## Ag2Te3 (space group R-3m)
r2SCAN+D3(BJ) results
density of states within about 0.2 eV of the Fermi level: 0.520 states/eV per atom